crystal; symmetry; functional; formation energy from the elements [eV per atom]
NiRh₂ intermetallic; Immm, #71; DFT (r2SCAN); 0.04
potassium tantalum sulfide (K₃TaS₄); I-43m, #217; DFT-PBE; -1.26